Calculated properties

Q: What does AMSET (on r²SCAN's bands) give for orthorhombic Sr3Ga2N4 [Pnna] (wavelength: 405, thickness: 2000, diameter: 50, bias: 3, gap: HSE06, bands: semilocal)?
A: The mobility of electrons in the photodiode is 69.6 cm²/(V s) and the mobility of holes in the photodiode is 1.4 cm²/(V s).